Simulation summary

GaAl₅N₅As (Cm, #8)
functional: PET-OMAD-S (machine-learned potential)
lowest optical phonon at the zone centre (negative if imaginary): 108.1 cm⁻¹

strontium carbonate (R3m, #160)
functional: DD-r²SCANH
calculated smallest direct gap: 8.668 eV

Ga2Al2As3Sb (C2)
functional: LDA
formation energy: -0.3 eV per atom

Fr2WOCl5 (I4mm)
functional: r2SCAN
lattice constant a: 7.248 Å
lattice constant c: 10.77 Å
density: 4.831 g/cm³
mean distance to the nearest neighbour: 2.537 Å
shortest distance from Fr to its first shell of neighbours: 3.639 Å
longest distance from Fr to its first shell of neighbours: 3.723 Å